Calculated properties

Within GGA-PBEsol, a Co-on-Pt substitution (CoPt) (site 2 of 3) in monoclinic zirconium titanium platinum silicide ZrTi$_{4}$Pt$_{3}$Si$_{8}$ (space group Pm) (1/6 substitution) is found to have a substitutional energy of 0.12 eV.

A Na-on-Pt substitution (NaPt) in rhombohedral platinum telluride PtTe (space group R$\bar{3}$m) (1/14 substitution) was studied in rVV10, where its substitutional energy equals 1.11 eV.

A Bi-on-Mn substitution (BiMn) in orthorhombic cadmium manganese mercury telluride Cd$_{2}$MnHgTe$_{4}$ (space group Pmm2) (1/4 substitution) was studied in MACE-MPA-0+D3(BJ) (machine-learned potential), where its substitutional energy equals 0.92 eV.

A Se-on-Cl substitution (SeCl) in cubic K$_{2}$SCl$_{6}$ (space group Fm$\bar{3}$m) (1/24 substitution) was studied in r²SCAN, where its substitutional energy equals 2.15 eV.

Within r2SCAN+D3(BJ)-ATM, a Ti-on-W substitution (TiW) in orthorhombic barium tungsten oxide Ba$_{2}$WO$_{5}$ (space group Pnma) (1/4 substitution) is found to have a substitutional energy of 1.98 eV.

A Sb-on-Se substitution (SbSe) (site 2 of 2) in orthorhombic selenium monosulfide (space group P2$_{1}$2$_{1}$2$_{1}$) (1/16 substitution) was studied in vdW-DF2 (remark: doubtful: it includes the strain energy of another functional's geometry), where its substitutional energy equals 0.04 eV.

Within LDA, a Zn-on-Ga substitution (ZnGa) (site 1 of 2) in rhombohedral scandium gallium oxide Sc$_{3}$GaO$_{6}$ (space group R$\bar{3}$) (1/4 substitution) (remark: doubtful: it includes the strain energy of another functional's geometry) is found to have a substitutional energy of 3.14 eV.

A Sb-on-Bi substitution (SbBi) in tetragonal bismuth aluminum oxide BiAlO$_{3}$ (space group P4mm) (1/8 substitution) was studied in LDA (remark: doubtful: it includes the strain energy of another functional's geometry), where its substitutional energy equals 0.31 eV.